## YNbO4 in P4/nbm
PBEsol results
ΔE relative to P-4m2: -203.9 meV per atom

## Cd1 Te2 Zn1 in I-42d
PBE+D3 results
remark: doubtful: it includes the strain energy of another functional's geometry
ΔE relative to P-4m2: -10.45 meV per atom

## M-yttrium tantalate in C2/c
SevenNet-l3i5 (machine-learned potential) results
ΔE relative to P-4m2: -244.1 meV per atom

## HfZrO4 in Cmmm
LDA results
remark: doubtful: it includes the strain energy of another functional's geometry
ΔE relative to P-4m2: 60.85 meV per atom

## AlTaO<sub>4</sub> (aluminum tantalate) in I4<sub>1</sub>/a
PBEsol results
remark: doubtful: it includes the strain energy of another functional's geometry
ΔE relative to P-4m2: -146.8 meV per atom

## ScTaO<sub>4</sub> (scandium tantalate) in C2/c
SCAN results
remark: doubtful: it includes the strain energy of another functional's geometry
ΔE relative to P-4m2: -106.3 meV per atom

## Hf1 S4 Zr1 in P2<sub>1</sub>/c
PET-OMAD-S (machine-learned potential) results
ΔE relative to P-4m2: -117.1 meV per atom

## Se1 Te1 Zn2 in R3m
PBE results
remark: doubtful: it includes the strain energy of another functional's geometry
ΔE relative to P-4m2: 4.26 meV per atom

## Hf1 Nb1 O4 in Cmmm
PBE results
remark: doubtful: it includes the strain energy of another functional's geometry
ΔE relative to P-4m2: -72.38 meV per atom

## Ge1 O4 Zr1 in Cmmm
PBEsol results
remark: doubtful: it includes the strain energy of another functional's geometry
ΔE relative to P-4m2: -143.1 meV per atom

## Hf1 O4 Sn1 in P2<sub>1</sub>/c
PBE results
ΔE relative to P-4m2: -61.78 meV per atom

## M'-lutetium tantalate
PBE results
remark: doubtful: it includes the strain energy of another functional's geometry
ΔE relative to P-4m2: -198.6 meV per atom

## HfTiO<sub>4</sub> (hafnium titanate) in Cmmm
RPBE results
remark: doubtful: it includes the strain energy of another functional's geometry
ΔE relative to P-4m2: -92.96 meV per atom

## Cd2 Se1 Te1 in R3m
bond-order (force field) results
ΔE relative to P-4m2: 8.98 meV per atom

## MgZnO2 in P3m1
LDA results
ΔE relative to P-4m2: -12.51 meV per atom